r2SCAN meta-GGA gives an O atom (bonded to 1 In and 2 Zn; 3.62 Å from the defect) at interstitial H (charge +1; as a hydroxyl; nearest metals Zn at 2.4 Å, Zn at 2.5 Å, Zn at 2.7 Å, In at 3.1 Å and Ga at 3.4 Å) in low-density a-InGaZnO₄ (ρ = 5.53 g/cm³) (remark: not checked against measurements; a learned potential made the glass; includes a lasting rearrangement of the glass; without the cell's charged background, about 0.2 eV higher per unit of positive charge; with the core hole its sign may differ) an initial-state O 1s binding-energy shift (relative to its element's mean in the defect-free film) of -0.23 eV and an initial-state O 1s binding-energy shift (relative to the same atom without the defect) of -0.09 eV.